Calculated properties

| compound | system | method | mean in-plane tensile surface stress [N/m] |
|---|---|---|---|
| double perovskite Ba₂MgReO₆(100) surface | top layer half a plane of Ba, then O | r²SCAN | 1.7 |